Calculated properties

Crystal	Space group	Functional	Result
C2Ge3Si6Sn	Fmm2	DFT-PBEsol	G_VRH 50.70 GPa; Young's modulus E in the Hill approximation 128.9 GPa; largest normal-mode wavenumber at the simulation cell's Brillouin-zone center 697.0 cm-1; excess enthalpy over a mechanical mixture of Fmm2 Si2CGe and Fmm2 Si2SnGe -6.914 meV atom⁻¹; Hill-averaged Poisson ratio 0.271; polycrystalline longitudinal sound velocity 6.383 km/s
CuLiO4Sr2	P4/mmm	SG4	G_VRH 55.95 GPa; Young's modulus E in the Hill approximation 141.2 GPa; C11 236.4 GPa; C12 43.66 GPa; C13 39.13 GPa
CuGaMgSe3	Cm	PET-MAD-S 1.6 (machine-learned potential)	G_VRH 22.88 GPa; Young's modulus E in the Hill approximation 60.59 GPa; Hill-averaged Poisson ratio 0.324; polycrystalline longitudinal sound velocity 4.336 km/s; polycrystalline shear wave velocity 2.213 km/s; Debye temperature from elastic constants 258.2 K
Ge3Mg2O8	C2/m	rigid-ion Morse (force field)	G_VRH 58.65 GPa; Young's modulus E in the Hill approximation 156.8 GPa; Hill-averaged Poisson ratio 0.337; polycrystalline longitudinal sound velocity 7.066 km/s; polycrystalline shear wave velocity 3.505 km/s; Debye temperature from elastic constants 533.9 K